Computed values

La interstitial in a-Al₃O₃N, E_F at midgap by PBEsol on r²SCAN geometries (remark: not checked against measurements; a learned potential made the glass) => most stable charge state 3 e
Rh interstitial in a-In₂O₃, E_F at midgap by HSE06 on r²SCAN geometries (remark: not checked against measurements; a learned potential made the glass; charge or spin leaves the guest in some cells; an electronic state is unsure) => most stable charge state 3 e
an extra Y atom in amorphous SiO2 with one OH group to six Si, Fermi level at mid-gap by r²SCAN+rVV10 on r²SCAN geometries (remark: not checked against measurements; the glass is a bond-switching model) => most stable charge state 1 e
Mo interstitial in a-Hf₂Si₂O₅N₂, E_F at midgap by DD-PBE0 on r²SCAN geometries (remark: not checked against measurements; a learned potential made the glass) => most stable charge state 2 e
C in #227, 30° Shockley partial dislocation with an He interstitial, Burgers vector 1/6⟨112⟩, line along ⟨110⟩, glide plane (111), core structure: glide set, with its core atoms paired along the line, one defect per 10.1 Å of line by HSE06 on r²SCAN geometries (remark: not checked against measurements) => most stable charge state at the dislocation core with the Fermi level at mid-gap 0.00 e, most stable charge state in the bulk with the Fermi level at mid-gap 0.00 e
Ni interstitial in a-La₂Hf₂O₇, E_F at midgap by PBEsol on r²SCAN geometries (remark: not checked against measurements; a learned potential made the glass) => most stable charge state 1 e
Si in #227, Cd replacing Si at the 90° Lomer dislocation, Burgers vector 1/2⟨110⟩, line along ⟨110⟩, glide plane (001), core structure: 5/7 ring, one defect per 15.4 Å of line by HSE06 on r²SCAN geometries (remark: not checked against measurements; the crystal between the cell's cores is strongly sheared) => most stable charge state at the dislocation core with the Fermi level at mid-gap -1 e, most stable charge state in the bulk with the Fermi level at mid-gap -1 e, ε(-1/-2) − E_VBM,bulk at the core 0.70 eV, charge transition level ε(+1/0) in the bulk, relative to the VBM 0.20 eV, charge transition level ε(0/-1) in the bulk, relative to the VBM 0.47 eV, charge transition level ε(-1/-2) in the bulk, relative to the VBM 0.83 eV
SiC in #216, interstitial Si at the Si core of the Lomer edge dislocation, Burgers vector 1/2⟨110⟩, line along ⟨110⟩, glide plane (001), core structure: 5/7 ring, one defect per 12.3 Å of line by HSE06 on r²SCAN geometries (remark: not checked against measurements; an electronic state is unsure; the crystal between the cell's cores is strongly sheared) => most stable charge state at the dislocation core with the Fermi level at mid-gap 1 e, most stable charge state in the bulk with the Fermi level at mid-gap 3 e, ε(+2/+1) − E_VBM,bulk at the core 0.75 eV, ε(+1/0) − E_VBM,bulk at the core 1.30 eV, charge transition level ε(+3/+2) in the bulk, relative to the VBM 1.75 eV, charge transition level ε(+2/0) in the bulk, relative to the VBM 1.85 eV
an extra Y atom in hydrogenated amorphous silicon carbonitride (SiCN:H) with 21% H, Fermi level at mid-gap by r2SCAN (remark: not checked against measurements; the glass is a bond-switching model; the guest binds to a flaw of the glass in some cells) => most stable charge state 1 e
an extra Fe atom in organosilicate glass (SiCOH) with one methyl group to each Si, Fermi level at mid-gap by DD-PBE0 on r²SCAN geometries (remark: not checked against measurements; the glass is a bond-switching model; a higher charge may be more stable) => most stable charge state 1 e
an extra La atom in amorphous SiO2 of ordinary density, built by bond switching, Fermi level at mid-gap by HSE06 on r²SCAN geometries (remark: not checked against measurements; the glass is a bond-switching model) => most stable charge state 1 e
Sn interstitial in a-HfO₂, E_F at midgap by r²SCAN+rVV10 on r²SCAN geometries (remark: not checked against measurements; a learned potential made the glass) => most stable charge state 2 e